Computed values

## step N2O* → N2* + O* on hfac-precovered Rh(111) (1.3 hfac/nm²), 1.57 nm² cell, hfac: hexafluoroacetylacetonate
optB88-vdW//rev-vdW-DF2 results
remark: the same calculation in rev-vdW-DF2 missed its lab check on clean surfaces' barriers
energy barrier for the surface reaction from the adsorbed initial state: 0.07 eV
transition-state energy relative to the separately adsorbed products: 2.76 eV
Ea,app (from the gas-phase reactant): -0.50 eV

## reaction Ru(Me-amd)2(CO)2* → Ru(Me-amd)2(CO)* + CO* on Ru(0001), Me-amd: N,N'-dimethylacetamidinate
r²SCAN+rVV10//rev-vdW-DF2 results
remark: the same calculation in rev-vdW-DF2 missed its lab check; the barrier may be far too high, as the path may not begin at the reactant's lowest pose
energy barrier for the surface reaction from the adsorbed initial state: 0.33 eV
Ea,app (from the gas-phase reactant): -5.19 eV

## the reaction Ir(CH2CHCHCH2)(Cp)* → Ir(Cp)* + CH2CHCHCH2* on Ir(111) precovered with 5.6 NH per nm², 1.61 nm² cell
RPBE//rev-vdW-DF2 results
remark: the layer rearranges into a lower form than its reference; the layer has a lower arrangement that the search missed; counts from the reactant's rearranged layer; the top may be too high, as its layer is in a higher form than the reactant's; the search may have missed a lower arrangement of the layer; DFT didn't follow the whole path; the reactant is unbound in this method, so this means little
energy barrier for the surface reaction from the adsorbed initial state: 2.90 eV

## the reaction Mo((CH3)3CN)2(N(CH3)2)2* → Mo((CH3)3CN)2(CH3NCH2)(N(CH3)2)* + H* on Mo(110) precovered with 14.3 Zn per nm², 1.75 nm² cell
optB88-vdW//rev-vdW-DF2 results
remark: the same calculation in rev-vdW-DF2 missed its lab check on clean surfaces' barriers
energy barrier for the surface reaction from the adsorbed initial state: 1.53 eV
Ea,app (from the gas-phase reactant): 0.10 eV